DFT results

compound & system & theory & remark & E_vac − EF [eV] \\
\hline
Pt2Ti2S4Te3Se & nanosheet & WC & doubtful & 4.60 \\
ZrTe2 & nanosheet & DFT (LDA) & - & 5.12 \\
NbRuS4 & nanosheet & revPBE & - & 4.96 \\
ReMoS4 & nanosheet, uniaxially strained in-plane by -0.5%, normal to a shortest lattice vector & PBE+SOC & - & 4.51 \\
NbSSe & nanosheet, uniaxially strained in-plane by +3%, normal to a shortest lattice vector & DFT-PBEsol & doubtful & 5.71 \\
MgCuO2 & nanosheet, lattice parameters set to SnMgO2 values & DFT-PBE & - & 5.59 \\
TiSTe & nanosheet & r²SCAN+D3(BJ)-ATM & doubtful & 5.07 \\
MoNbS4 & sheet, on the lattice of MoVS4 & DFT-PBEsol & - & 5.97 \\
SnSSe & nanosheet, lattice parameters set to WSSe values & DFT-PBE & doubtful & 5.67 \\
SnCaSe2Te & nanosheet, lattice parameters set to PbSnSe2Te values & DFT-r2SCAN & doubtful & 5.39 \\
NbTeSe & nanosheet & DFT-PBEsol & - & 5.13 \\
TaS2 & nanosheet & DFT-PBE & - & 5.94 \\
HfPbTe2Se2 & sheet, on the lattice of HfSnTe2Se2 & DFT-HSE06 & doubtful: this k-mesh is coarse for a metal & 5.76 \\
SbVSe4 & nanosheet & DFT (LDA) & doubtful & 5.35 \\
ZrHfSe3Te & nanosheet, strained +1% along both in-plane axes & RPBE & doubtful & 4.76 \\
VSSe & nanosheet & DFT-PBEsol & - & 5.20 \\